Calculated properties

zinc-blende GeSi (space group F-43m, No. 216), defect pair of substitutional phosphorus on the germanium site and the oxygen interstitial, an ordered alloy, charge 0, spin 1/2, about Cs symmetry, nucleus: Si with 1 P at 2.31 Å and 3 Ge at 2.39 to 2.41 Å, 2.31 Å from the atom with the most spin by DD-PBE0 on HSE06 geometries (remark: this charge is never the stable one; probably depends on the cell's size; sensitive to the k-mesh; the isotropic part lacks core polarization) => ²⁹Si isotropic hyperfine coupling constant -26.2 MHz, axial component b of the ²⁹Si hyperfine tensor (A∥ = a + 2b) -3.11 MHz
diamond cubic Si, defect pair of substitutional platinum and substitutional tin, charge -1, spin 1/2, about C1 symmetry, nucleus: Si with 4 Si at 2.31 to 2.36 Å, 3.88 Å from the atom with the most spin by PBEsol on HSE06 geometries (remark: not a gapped ground state in this method; sensitive to the k-mesh; the isotropic part lacks core polarization) => ²⁹Si isotropic hyperfine coupling constant -21.8 MHz, axial component b of the ²⁹Si hyperfine tensor (A∥ = a + 2b) -1.02 MHz
4H-CSi, substitutional ruthenium on the silicon site, 4H polytype, charge +1, spin 1/2, on the hexagonal site of Si, about C1 symmetry, nucleus: Si with 4 C at 1.87 to 1.92 Å, 3.1 Å from the atom with the most spin by DD-PBE0 on HSE06 geometries (remark: sensitive to the k-mesh; the isotropic part lacks core polarization) => ²⁹Si isotropic hyperfine coupling constant -31.0 MHz, axial component b of the ²⁹Si hyperfine tensor (A∥ = a + 2b) -3.99 MHz
quartz (O2Si) (space group P3221, No. 154), defect pair of substitutional hafnium on the silicon site and substitutional zirconium on the silicon site, charge +1, spin 1/2, about C1 symmetry, nucleus: Si with 4 O at 1.61 Å, 4.21 Å from the atom with the most spin by r2SCAN on HSE06 geometries (remark: the isotropic part lacks core polarization) => ²⁹Si isotropic hyperfine coupling constant -0.62 MHz, axial component b of the ²⁹Si hyperfine tensor (A∥ = a + 2b) -0.27 MHz